amorphous SiO2 with 4.1 OH per nm², reaction [C4H6O2]H* + RuO4 → [C4H6O2]ORuO2(OH)* at a full inhibitor layer of butanoic acid (bound by nPrCOOH + OH* → C4H7O2* + H2O; 3.4 per nm²), less one molecule per cell,, 1.45 nm² cell, gas at 10 Pa | transition-state theory on r2SCAN+rVV10 (remark: not checked against measurements; one patch of a glass that a learned potential made; the slab has a lower form; with estimated vibrations) | log10 of the net turnover frequency in s⁻¹ at 150 °C, neglecting competing reactions: -6.2 | log10 of the net turnover frequency in s⁻¹ at 250 °C, neglecting competing reactions: -4.9 | log10 of the net turnover frequency in s⁻¹ at 350 °C, neglecting competing reactions: -4.2
amorphous Al2O3 with 7.2×10¹⁴ OH/cm², reaction O-H* + Ru(EtCp)(NC4H4) → O-Ru(NC4H4)* + EtCpH (Ru(EtCp)(NC4H4) = (ethylcyclopentadienyl)(pyrrolyl)ruthenium), surface cell area 1.11 nm², p = 10 Pa | transition-state theory on rev-vdW-DF2//r2SCAN+rVV10 (remark: this method missed its lab check on sticking probabilities; a lower path may exist; an upper limit; one patch of a glass that a learned potential made; the slab has a lower form; with estimated vibrations) | log10 of the net turnover frequency in s⁻¹ at 150 °C, neglecting competing reactions: -20.7 | log10 of the net turnover frequency in s⁻¹ at 250 °C, neglecting competing reactions: -13.5 | log10 of the net turnover frequency in s⁻¹ at 350 °C, neglecting competing reactions: -9.6 | log10 of the net turnover frequency in s⁻¹ at 450 °C, neglecting competing reactions: -8.0